{"formula": "SnGeHfSiO₈", "sg": "Imm2", "xc": "PBE", "calculated Eg (direct) [eV]": 1.853}
{"formula": "MoSn₂", "sg": "P6₂22", "xc": "PBE", "calculated Eg (direct) [eV]": 0.318}
{"formula": "GeSe", "case": "freestanding sheet, uniaxial Δa/a0 = +1.5%, with a the shortest lattice vector", "xc": "HSE06", "calculated Eg (direct) [eV]": 1.272}
{"formula": "TiO2", "sg": "Pnma", "xc": "PBEsol+U", "calculated Eg (direct) [eV]": 3.531, "expt.": "TiO2 (anatase, I41/amd): smallest direct gap = 3.5 eV"}
{"formula": "MoSeTe", "case": "freestanding sheet, -0.75% in-plane uniaxial strain perpendicular to the shortest lattice vector", "xc": "HSE06@PBE", "calculated Eg (direct) [eV]": 1.759}
{"formula": "Hf₄SSe₇", "sg": "Cm", "xc": "PBE0@PBE", "calculated Eg (direct) [eV]": 1.768}
{"formula": "AlGa₂P₃", "sg": "I4̄m2", "xc": "HSE06@PBE", "calculated Eg (direct) [eV]": 2.506}
{"formula": "TaVO₅", "sg": "P1", "case": "in the TaNbO₅ lattice", "xc": "PBEsol0", "calculated Eg (direct) [eV]": 3.770}
{"formula": "In₃P₂As", "sg": "P3m1", "case": "+1.5% isotropic strain within the (0001) plane", "xc": "PBEsol", "calculated Eg (direct) [eV]": 0.200}
{"formula": "Ga5Sc3N8", "sg": "P3m1", "case": "on the lattice of Ga5Al3N8", "xc": "revPBE", "calculated Eg (direct) [eV]": 2.934}
{"formula": "ZrNF", "sg": "F4̄3m", "xc": "WC", "calculated Eg (direct) [eV]": 3.704}
{"formula": "ScAl₃O₆", "sg": "R3̄", "xc": "r2SCAN0", "calculated Eg (direct) [eV]": 8.475}